Crystal; Space group; Method; Result
NiHfS₂; R3m; r²SCAN+rVV10; formation energy -1.2 eV per atom
TlCuS; P4/nmm; r²SCAN; net magnetic moment 0.0 μB per atom
Pr4Sc3Rh5O18; P21; r²SCAN; formation energy -2.6 eV per atom
In₂GaAsSe₃; P3m1; HSE06+D3; calculated band gap 1.4 eV